DFT results

Formula, System, Method, Remark, log10 of the forward rate coefficient in s⁻¹ at 200 °C, log10 of the forward rate coefficient in s⁻¹ at 300 °C, log10 of the forward rate coefficient in s⁻¹ at 400 °C
N₂O* → NO* + N* on acac-precovered Rh(111) (1.9 acac/nm²), "1.57 nm² cell, acac: acetylacetonate", harmonic transition-state theory on RPBE//rev-vdW-DF2, "the reactant is unbound in this method, so this means little", 9.3, 9.9, 10.3